Computed values

When ZrO2:Er (Pca2₁, 6.25% cation-site substitution, 1.56% of O sites vacant for charge balance) (coherent with the (001) plane of the polar phase at -2% biaxial strain, in its own most stable orientation, one SQS supercell (Zr30Er2O63)) is calculated with PBEsol (remark: not checked against measurements), the pseudocubic lattice parameter, shortest axis is 4.963 Å, the intermediate pseudocubic lattice constant is 5.159 Å and the pseudocubic long-axis length is 5.289 Å.